DFT results

According to optB88-vdW, ScZr2Al (I4/mmm) has a volume per atom of 21.2 A^3/atom.

According to r²SCAN, Ag3ScIn2Te6 (C2) has a hole effective mass m_h* harmonically averaged over directions of 0.452 m_0.

At the vdW-DF-cx level, Cs2NaAlF6 (Fm-3m) (remark: doubtful: it includes the strain energy of another functional's geometry) shows a formation energy per atom of -3.25 eV/atom.

At the PBEsol level, V5Ir (Cmmm) shows a bulk modulus B of 241 GPa.

At the r²SCAN level, Hg5Se2Te3 (R3m) shows a lowest q = 0 optical phonon frequency ν_opt (minus sign if imaginary) of 15.35 cm^-1.

According to WC, MgCdPd3Si (R3m) has a mean density of states in a window of roughly ±0.4 eV centred on E_F of 0.274 states/eV per atom.

At the PBEsol+D3 level, MgCdSSe (P3m1) (-1.5% biaxial strain in the (0001) plane) shows a theoretical minimum direct energy gap of 1.529 eV.

At the GAM level, YCd2PO6 (R-3) shows a hole effective mass m_h* harmonically averaged over directions of 3.727 m_0.

At the PBEsol level, Hf2TaN2 (R-3m) shows a mean density of states in a window of roughly ±0.2 eV centred on E_F of 0.362 states/eV per atom, a ħω_p (directional average) of 4.927 eV, a Drude plasma frequency for light polarized in the basal plane of 4.036 eV, a ħω_p,c of 6.345 eV, an orientation-averaged ρλ product of 12.12 10⁻¹⁶ Ω m² and a ρλ perpendicular to the c-axis of 17.09 10⁻¹⁶ Ω m².

According to PET-MAD-S 1.6 (machine-learned potential), WZrTa2Ge2 (I4mm) has a formation energy per atom of -0.24 eV/atom.

At the r²SCAN level, Rb4ClBr3 (Pm-3m) (-1.2% uniaxial strain along [110]) shows a lowest q = 0 optical phonon frequency ν_opt (minus sign if imaginary) of 31.50 cm^-1.

At the PBEsol level, InScO3 (P6_3/mmc) (lattice fixed to that of InGaO3) shows a bulk modulus B of 250 GPa.